DFT results

| Compound | Symmetry | Method | Calculated band gap [eV] |
|---|---|---|---|
| MgPb3S4 | R-3m | HISS | 0.98 |